Computed values

Within SevenNet-0 (machine-learned potential), a neutral S-on-Se antisite in a sheet of PtSSe (36-atom cell, from the pure elements) is found to have a defect formation energy of 0.0 eV.
Neutral V_Sn (next to 6 Te) in Sn₃SeTe₂ (P3̄m1, trigonal) (pure-element reservoirs, 24-atom supercell) was studied in r²SCAN (remark: doubtful), where its defect formation energy equals 0.4 eV.
Within SevenNet-0 (machine-learned potential), neutral V_O (site 2 of 2) in LaAlO₃ (I4/mcm, tetragonal) (pure-element reservoirs, 40-atom supercell) is found to have a defect formation energy of 7.1 eV.
Neutral Ga_Hf (13-fold site) in Hf₆FeGa₂ (P6̄2m, hexagonal) (pure-element reservoirs, 27-atom supercell) was studied in AM05 (remark: doubtful: it includes the strain energy of another functional's geometry), where its defect formation energy equals 0.5 eV.
Within SevenNet-l3i5 (machine-learned potential), neutral V_Mg (next to 3 Se and 1 Te) in Mg₂Zn₄Se₃Te₃ (P3m1, trigonal) (pure-element reservoirs, 36-atom supercell) is found to have a defect formation energy of 3.7 eV.
Within MACE-MPA-0 (machine-learned potential), neutral V_O (site 1 of 4) in ordered Cd₀.₂₅Zn₀.₇₅O (P3m1, trigonal) (pure-element reservoirs, 32-atom supercell) is found to have a defect formation energy of 3.9 eV.
Within MACE-MPA-0 (machine-learned potential), neutral V_Mg (site 2 of 2) in Mg₂GeSiN₄ (I4̄, tetragonal) (pure-element reservoirs, 40-atom supercell) is found to have a defect formation energy of 5.6 eV.
A neutral In interstitial in In3Al2As3Sb2 (Cm) (30-atom cell, from the pure elements) was studied in MACE-MPA-0 (machine-learned potential), where its defect formation energy equals 1.7 eV.
Neutral V_Cs in CsRbZrCl₆ (F4̄3m, cubic) (pure-element reservoirs, 36-atom supercell) was studied in PET-OMat-S (machine-learned potential), where its defect formation energy equals 4.0 eV.
Within PBEsol, neutral V_O (site 4 of 4) in ordered Hf₀.₅Zr₀.₅O₂ (Pc, monoclinic) (pure-element reservoirs, 24-atom supercell) is found to have a defect formation energy of 6.5 eV.
Within PET-OMAD-S (machine-learned potential), neutral V_Ag in beta′-ZnAg (Pm3̄m, cubic) (Ag-rich environment, 32 atoms per supercell) is found to have a defect formation energy of 0.7 eV.
Within PET-OMat-S+D3(BJ) (machine-learned potential), neutral Se_W (next to 6 Se) in ordered WSe₁.₅Te₀.₅ (P3m1, trigonal) (pure-element reservoirs, 24-atom supercell) is found to have a defect formation energy of 3.9 eV.
Within PBEsol, neutral V_Al (site 5 of 5) in ordered W₀.₅Mo₀.₅Al₅ (P312, trigonal) (pure-element reservoirs, 36-atom supercell) is found to have a defect formation energy of 1.9 eV.
A neutral Ta vacancy in TaAs2 (C2/m) (36-atom cell, As-rich) was studied in PBE (remark: doubtful: it includes the strain energy of another functional's geometry), where its defect formation energy equals 2.3 eV.
Within PBE+D4, neutral Seᵢ in NaBiSe₂ (R3m, rhombohedral) (pure-element reservoirs, 32-atom supercell) (remark: doubtful: it includes the strain energy of another functional's geometry) is found to have a defect formation energy of 2.2 eV.
Within PET-OMat-S (machine-learned potential), a neutral V-on-Ge antisite in VGe3 (Pm-3n) (32-atom cell, Ge-rich) is found to have a defect formation energy of -1.4 eV.
Within RPBE, a neutral O interstitial in YCdInO4 (R3m) (28-atom cell, from the pure elements) (remark: doubtful: it includes the strain energy of another functional's geometry) is found to have a defect formation energy of 1.6 eV.
Within r2SCAN+rVV10, neutral Zr_V in ZrVF₆ (I4/mmm, tetragonal) (pure-element reservoirs, 32-atom supercell) is found to have a defect formation energy of 1.1 eV.
Neutral V_Si (site 1 of 3) in Ta₂Si₃C₅ (R3m, rhombohedral) (pure-element reservoirs, 40-atom supercell) was studied in PET-OMat-S (machine-learned potential), where its defect formation energy equals 4.2 eV.
Neutral Ga_Mg in normal spinel MgGa₂O₄ (pure-element reservoirs, 28-atom supercell) was studied in PBEsol (remark: doubtful: it includes the strain energy of another functional's geometry), where its defect formation energy equals 3.7 eV.
Neutral V_O (site 4 of 4) in a sheet of W₄S₃O₅ (pure-element reservoirs, 36-atom supercell) was studied in PBEsol, where its defect formation energy equals 4.5 eV.
A neutral F vacancy in CaF2 (Fm-3m) (24-atom cell, Ca-rich) was studied in r2SCAN+D3(BJ)-ATM, where its defect formation energy equals 0.7 eV.
Within SevenNet-l3i5 (machine-learned potential), neutral Oᵢ in In₂Ga₄P₃Sb₃ (Pmm2, orthorhombic) (pure-element reservoirs, 24-atom supercell) is found to have a defect formation energy of -1.6 eV.
Within PBE+D4, neutral Bi_Se (site 3 of 3) in nevskite (BiSe) (P3̄m1, trigonal) (Bi-rich environment, 36 atoms per supercell) (remark: doubtful: it includes the strain energy of another functional's geometry) is found to have a defect formation energy of 0.2 eV.